Zr-Ta-Os compound ZrTaOs2 [No. 225], (211) face; r2SCAN+rVV10; surface energy per unit area 2.7 J/m²
SrPoO3 [Pna21]; r²SCAN; minimum site-exchange energy of two unlike atoms 0.69 eV